First-principles data

* W2MoPtTe8 (space group Pm): DFT-r2SCAN (remark: doubtful: it includes the strain energy of another functional's geometry) WMoTe4–WPtTe4 mixing energy (P21/m endmembers as reference) 57.97 meV/atom